A H(i) center in hexagonal vanadium aluminum carbide (space group P6_3/mmc) (another low-energy site, H with 1 Al and 3 V neighbors, 1.53 Å from the nearest ideal Al lattice position) was studied in DFT (r2SCAN), where its energy quantum of the softest of the three localised hydrogen vibrations with the host held fixed equals 163 meV, its second-lowest of the three local vibrational mode energies of H (host atoms fixed) equals 163 meV and its vibrational quantum hν of H in a rigid host (stiffest of three modes) equals 198 meV.

Interstitial H in Ni2Si (space group Pnma) (most stable site, H next to 5 Ni and 1 Si) was studied in DFT (r2SCAN), where its energy quantum of the softest of the three localised hydrogen vibrations with the host held fixed equals 41 meV, its second-lowest of the three local vibrational mode energies of H (host atoms fixed) equals 89 meV and its vibrational quantum hν of H in a rigid host (stiffest of three modes) equals 159 meV.

Interstitial H (H(i)) diffusion in hexagonal tungsten carbide (space group P-6m2) (highest saddle point for 3D diffusion, H coordinated by 1 C, host C displaced from lattice sites) was studied in DFT (r2SCAN), where its lower vibrational energy ħω of H perpendicular to the migration path (host atoms fixed) equals 261 meV and its higher H vibrational frequency ħω normal to the jump path in a rigid host lattice equals 333 meV.

H bound to the Zr vacancy in orthorhombic zirconium disilicide (space group Cmcm) (H adjacent to 1 Si and 1 Zr) was studied in DFT (r2SCAN) (remark: it has a very soft mode at the vacancy, so its vibrations are rough), where its energy quantum of the softest of the three localised hydrogen vibrations with the host held fixed equals 28 meV, its second-lowest of the three local vibrational mode energies of H (host atoms fixed) equals 142 meV and its vibrational quantum hν of H in a rigid host (stiffest of three modes) equals 163 meV.

Within RPBE, the bound vacancy–hydrogen pair in cubic iron (space group Im-3m) (ferromagnetic, H with 5 Fe neighbors) is found to have an energy quantum of the softest of the three localised hydrogen vibrations with the host held fixed of 58 meV, a second-lowest of the three local vibrational mode energies of H (host atoms fixed) of 58 meV and a vibrational quantum hν of H in a rigid host (stiffest of three modes) of 155 meV.

Interstitial H (H(i)) diffusion in orthorhombic dimolybdenum carbide (space group Pbcn) (highest-lying saddle-point configuration for hydrogen migration in the [001] direction, with 3 Mo and 1 C beside the migrating atom) was studied in DFT (r2SCAN), where its lower vibrational energy ħω of H perpendicular to the migration path (host atoms fixed) equals 175 meV and its higher H vibrational frequency ħω normal to the jump path in a rigid host lattice equals 244 meV.

Within DFT (r2SCAN), a H(i) center in hexagonal AlTi2N (space group P6_3/mmc) (another low-energy site, H with 3 Al and 2 Ti neighbors, 1.72 Å from the nearest ideal Al lattice position) is found to have an energy quantum of the softest of the three localised hydrogen vibrations with the host held fixed of 76 meV, a second-lowest of the three local vibrational mode energies of H (host atoms fixed) of 123 meV and a vibrational quantum hν of H in a rigid host (stiffest of three modes) of 123 meV.

Interstitial H (H(i)) diffusion in orthorhombic rhodium silicide (space group Pnma) (highest-lying saddle-point configuration for hydrogen migration in the [010] direction, with 1 Rh and 2 Si beside the migrating atom) was studied in DFT (r2SCAN), where its lower vibrational energy ħω of H perpendicular to the migration path (host atoms fixed) equals 68 meV and its higher H vibrational frequency ħω normal to the jump path in a rigid host lattice equals 209 meV.

Within DFT (r2SCAN), interstitial H (H(i)) diffusion in cubic nickel monoaluminide (space group Pm-3m) (at the highest-energy saddle point for 3D diffusion, H coordinated by 1 Ni and 2 Al) is found to have a lower vibrational energy ħω of H perpendicular to the migration path (host atoms fixed) of 192 meV and a higher H vibrational frequency ħω normal to the jump path in a rigid host lattice of 205 meV.

Within DFT (r2SCAN), interstitial H (H(i)) diffusion in cubic TiRu (space group Pm-3m) (at the highest-energy saddle point for 3D diffusion, H coordinated by 1 Ru and 2 Ti) is found to have a lower vibrational energy ħω of H perpendicular to the migration path (host atoms fixed) of 192 meV and a higher H vibrational frequency ħω normal to the jump path in a rigid host lattice of 238 meV.

Within DFT (r2SCAN), interstitial H (H(i)) diffusion in cubic iridium (space group Fm-3m) (at the top of the highest barrier on the 3D diffusion pathway, 3 Ir neighboring H) is found to have a lower vibrational energy ħω of H perpendicular to the migration path (host atoms fixed) of 212 meV and a higher H vibrational frequency ħω normal to the jump path in a rigid host lattice of 212 meV.

Within DFT (r2SCAN), interstitial H (H(i)) diffusion in hexagonal molybdenum phosphide (space group P-6m2) (highest-lying saddle-point configuration for hydrogen migration in the [001] direction, with 2 P and 2 Mo beside the migrating atom) is found to have a lower vibrational energy ħω of H perpendicular to the migration path (host atoms fixed) of 98 meV and a higher H vibrational frequency ħω normal to the jump path in a rigid host lattice of 155 meV.